First-principles data

Q: What does PBEsol at r2SCAN's lattice give for the Be_Al-O_As associate in AlAs (0 charge state, C_3v configuration)?
A: The mean distance from O to 3 Al neighbours (for the defect's O, 64-site cell, one k-point) is 1.925 Å and the mean distance from Be to 3 As neighbours (for the defect's Be, 64-site cell, one k-point) is 2.207 Å.